Within PBEsol, trigonal Pb2Si6CGe7 [No. 156] (under an applied pressure of 0.5 GPa) is found to have an atomic volume of 21.7 Å³/atom.
Within LDA, rhombohedral Si2CSn [No. 160] (under an applied pressure of 8 GPa) is found to have a DOS within ~0.2 eV of EF of 0.248 states/eV per atom and a mean Fermi velocity ⟨vF⟩ of 10.32 10⁵ m/s.
Within PBEsol, monoclinic Au3Ag3Sn2 [No. 6] (remark: doubtful) is found to have a DOS within ~0.2 eV of EF of 0.312 states/eV per atom.
rhombohedral GdNi9Al2 [No. 166] was studied in PBE+U, where its formation energy equals -0.29 eV atom⁻¹.
Within r2SCAN, cubic MnFeCo6 [No. 225] (lattice fixed to that of MnFePd6) is found to have a magnetization M of 2.36 μB per atom.
monoclinic WHfSi2O8 [No. 6] was studied in BLYP, where its computed Eg equals 0.00 eV.
monoclinic Fe3CoB4 [No. 6] (uniaxial [010] strain of +3%, laterally clamped) was studied in RPBE, where its DOS within ~0.2 eV of EF equals 0.700 states/eV per atom, its spin polarization P close to the Fermi level equals -64.94 % and its largest local magnetic moment (spin contribution) equals 1.403 Bohr magnetons.
Fe5Pt [P-3m1] was studied in PBE, where its DOS within ~0.2 eV of EF equals 1.000 states/eV per atom, its spin polarization P close to the Fermi level equals -59.43 % and its largest local magnetic moment (spin contribution) equals 2.793 Bohr magnetons.
rhombohedral HfSiC2 [No. 160] (ε_biax = -2% in the (0001) plane) was studied in PBE, where its computed minimum vertical band gap equals 1.185 eV.
As measured, unstrained H2O (ice, P63/mmc) has an optical gap of 7.4 eV (ultraviolet absorption edge). Within PBE+D3(BJ), ice VIII (H2O) (ε_biax = -0.5% in the (001) plane) is found to have a computed minimum vertical band gap of 5.663 eV.
Within PET-OMat-S (machine-learned potential), monoclinic LiFeS2 [No. 12] (ε_biax = +1.5% in the (001) plane) is found to have an atomic volume of 14.4 Å³/atom.
Within PBE, orthorhombic MnFePdNi5 [No. 38] (uniaxial [010] strain of -3.6%, laterally clamped) is found to have a DOS within ~0.2 eV of EF of 0.708 states/eV per atom, a spin polarization P close to the Fermi level of -42.56 %, a largest local magnetic moment (spin contribution) of 3.382 Bohr magnetons, a strain energy of 12.85 meV atom⁻¹ and a stress along the uniaxial loading direction (positive for tension) of -9.940 GPa.
BaCaAu2Si2 [Pmm2] was studied in RPBE, where its DOS within ~0.2 eV of EF equals 0.591 states/eV per atom.
hexagonal Lu2Mn6Rh3C6 [No. 191] was studied in PBE, where its a equals 5.274 Å and its unit-cell edge length c equals 8.283 Å.
HfZrO4 [R-3m] was studied in SCAN, where its computed minimum vertical band gap equals 4.197 eV.
Within PBEsol, a two-dimensional crystal of Re3Te2Se2Br (isotropic in-plane strain of +0.5%) is found to have an electron affinity χ of 5.04 eV.